First-principles data

With GGA-PBEsol, we obtain for Ca3Ge2O7 [Cmc21] (temperature: 300, grain: 20) a lattice thermal conductivity along the most conductive direction at 300 K from the Boltzmann transport equation with PBEsol of 5.07 W/m-K, a PBEsol-BTE mean phonon thermal conductivity at 300 K neglecting phonon-isotope scattering of 4.81 W/m-K, a relative contribution of four-phonon processes to the scattering of heat-carrying modes at 300 K, from the Boltzmann transport equation with the PBEsol functional of 6.5 %, a mean free path at which the normalised cumulative κph reaches 0.5 at 300 K in PBEsol BTE calculations of 38.7 nm, a lattice thermal conductivity along the a axis at 300 K from the Boltzmann transport equation with the PBEsol functional of 4.58 W/m-K and a BTE-calculated LTC parallel to the b axis at 300 K using the PBEsol functional of 4.72 W/m-K.
Calculations on Ba2MnS3 [Pnma] (temperature: 300) with GGA-PBEsol (remark: without scattering by spins) yield a lattice thermal conductivity along the most conductive direction at 300 K from the Boltzmann transport equation with PBEsol of 2.97 W/m-K, a PBEsol-BTE mean phonon thermal conductivity at 300 K neglecting phonon-isotope scattering of 2.17 W/m-K, a lattice thermal conductivity along the a axis at 300 K from the Boltzmann transport equation with the PBEsol functional of 1.84 W/m-K, a BTE-calculated LTC parallel to the b axis at 300 K using the PBEsol functional of 2.97 W/m-K and a c-axis lattice thermal conductivity at 300 K (BTE, PBEsol) of 1.67 W/m-K.
With GGA-PBEsol, we obtain for tetragonal ZnBeTe2 [I-42d, No. 122] (temperature: 300) a lattice thermal conductivity along the most conductive direction at 300 K from the Boltzmann transport equation with PBEsol of 17.39 W/m-K, a PBEsol-BTE mean phonon thermal conductivity at 300 K neglecting phonon-isotope scattering of 17.81 W/m-K, a relative contribution of four-phonon processes to the scattering of heat-carrying modes at 300 K, from the Boltzmann transport equation with the PBEsol functional of 10.8 %, a mean free path at which the normalised cumulative κph reaches 0.5 at 300 K in PBEsol BTE calculations of 264.1 nm, a lattice thermal conductivity along the a axis at 300 K from the Boltzmann transport equation with the PBEsol functional of 17.39 W/m-K and a BTE-calculated LTC parallel to the b axis at 300 K using the PBEsol functional of 17.39 W/m-K.
As measured, CdTe (F-43m) has a thermal conductivity of 6.2 W/(m K). With GGA-PBEsol, we obtain for CdTe (temperature: 300) a lattice thermal conductivity along the most conductive direction at 300 K from the Boltzmann transport equation with PBEsol of 5.93 W/m-K, a PBEsol-BTE mean phonon thermal conductivity at 300 K neglecting phonon-isotope scattering of 6.08 W/m-K, a relative contribution of four-phonon processes to the scattering of heat-carrying modes at 300 K, from the Boltzmann transport equation with the PBEsol functional of 36.0 %, a mean free path at which the normalised cumulative κph reaches 0.5 at 300 K in PBEsol BTE calculations of 163.8 nm, a lattice thermal conductivity along the a axis at 300 K from the Boltzmann transport equation with the PBEsol functional of 5.93 W/m-K and a BTE-calculated LTC parallel to the b axis at 300 K using the PBEsol functional of 5.93 W/m-K.